Computed values

DFT-PBEsol run on Mg3Zn5O8 in P3m1, +2% biaxial strain in the (11-20) plane finished: relative change in the (11-20) interplanar spacing = -2.016 %
DFT-PBEsol run on WSiC2 in P6_3mc, #186, biaxially strained by -3% in the (11-20) plane finished: relative change in the (11-20) interplanar spacing = 2.487 %
PBE+D3(BJ) run on S in P3_121, #152, biaxially strained by +2.4% in the (11-20) plane finished: relative change in the (11-20) interplanar spacing = -2.715 %
DFT-PBE run on BaCu in P63/mmc, +2.4% biaxial strain in the (11-20) plane finished: relative change in the (11-20) interplanar spacing = -1.043 %
rVV10 run on Pt2Si3C3Sn2 in P3m1, #156, biaxially strained by -2.4% in the (11-20) plane finished: relative change in the (11-20) interplanar spacing = 2.115 %
DFT-PBE run on AuCuSnBi in P3m1, #156, biaxially strained by -2% in the (11-20) plane finished: relative change in the (11-20) interplanar spacing = 2.626 %
DFT-r2SCAN run on TaNbCo3Cu3 in P-6m2, #187, biaxially strained by +2.4% in the (11-20) plane finished: relative change in the (11-20) interplanar spacing = -2.065 %
DFT-PBEsol run on wurtzite InN, biaxially strained by -1.5% in the (11-20) plane finished: relative change in the (11-20) interplanar spacing = 1.444 %
DFT (LDA) run on Mg3S2Se in P-3m1, #164, biaxially strained by -1% in the (11-20) plane finished: relative change in the (11-20) interplanar spacing = 0.594 %
DFT-PBEsol run on hcp Zn in P6_3/mmc, #194, biaxially strained by +2.25% in the (11-20) plane finished: relative change in the (11-20) interplanar spacing = -0.844 %
DFT-PBE run on HfMoN2 in P-3m1, #164, biaxially strained by -2% in the (11-20) plane finished: relative change in the (11-20) interplanar spacing = 1.522 %
DFT (LDA) run on InAl2GaS6 in R3, #146, biaxially strained by +3.6% in the (11-20) plane finished: relative change in the (11-20) interplanar spacing = -2.789 %
DFT-PBE run on In2PAs in R3m, -1.2% biaxial strain in the (11-20) plane finished: relative change in the (11-20) interplanar spacing = 0.858 %
DFT-PBE run on Al4HfZrC5 in R3m, -2% biaxial strain in the (11-20) plane finished: relative change in the (11-20) interplanar spacing = 1.106 %
DFT-PBEsol run on In5P2As3 in R3m, #160, biaxially strained by -0.75% in the (11-20) plane finished: relative change in the (11-20) interplanar spacing = 0.574 %
DFT-PBEsol run on Nb2AlC MAX phase, biaxially strained by +0.8% in the (11-20) plane finished: relative change in the (11-20) interplanar spacing = -0.514 %
DFT-PBEsol run on Sc2GaAlO6 in P-6m2, #187, biaxially strained by -3.6% in the (11-20) plane finished: relative change in the (11-20) interplanar spacing = 3.934 %
DFT-PBE run on Sn3SiGe4 in P3m1, #156, biaxially strained by -0.5% in the (11-20) plane finished: relative change in the (11-20) interplanar spacing = 0.868 %
DFT-PBE run on Li16Nb2N8O in R-3, -0.75% biaxial strain in the (11-20) plane finished: relative change in the (11-20) interplanar spacing = 0.454 %
DFT-PBEsol run on Cd5S3Se2 in R3m, #160, biaxially strained by -0.5% in the (11-20) plane finished: relative change in the (11-20) interplanar spacing = 0.561 %
DFT-PBE run on LiZnC12 in P6/mmm, -1.6% biaxial strain in the (11-20) plane finished: relative change in the (11-20) interplanar spacing = 0.259 %
DFT-r2SCAN run on WMo2N3 in P-6m2, #187, biaxially strained by +1% in the (11-20) plane finished: relative change in the (11-20) interplanar spacing = -0.746 %
DFT-PBEsol run on Mn2NiS2Se in P3m1, -1% biaxial strain in the (11-20) plane (remark: doubtful) finished: relative change in the (11-20) interplanar spacing = 0.710 %
DFT-PBEsol run on HfTi2N3 in P-3m1, +0.8% biaxial strain in the (11-20) plane finished: relative change in the (11-20) interplanar spacing = -0.494 %
DFT-r2SCAN run on Mg2In2O5 in P6_3/mmc, #194, biaxially strained by +1% in the (11-20) plane finished: relative change in the (11-20) interplanar spacing = -1.007 %
DFT-PBEsol run on 4H-SiC, biaxially strained by +2% in the (11-20) plane finished: relative change in the (11-20) interplanar spacing = -0.594 %
DFT-PBEsol run on w-BN, biaxially strained by -1.6% in the (11-20) plane finished: relative change in the (11-20) interplanar spacing = 0.373 %
DFT-r2SCAN run on InScO3 in P3m1, #156, biaxially strained by +2.4% in the (11-20) plane finished: relative change in the (11-20) interplanar spacing = -2.139 %
DFT-r2SCAN run on Hf3Zr3Al6C10 in P3m1, +4.5% biaxial strain in the (11-20) plane finished: relative change in the (11-20) interplanar spacing = -1.796 %
DFT-PBEsol run on SnGe6Si in R3m, #160, biaxially strained by +1% in the (11-20) plane finished: relative change in the (11-20) interplanar spacing = -0.520 %
DFT-PBE run on hexagonal YAlO3, biaxially strained by +1.5% in the (11-20) plane finished: relative change in the (11-20) interplanar spacing = -1.444 %
DFT-r2SCAN run on ZrRuSi in P-62m, +3% biaxial strain in the (11-20) plane finished: relative change in the (11-20) interplanar spacing = -2.233 %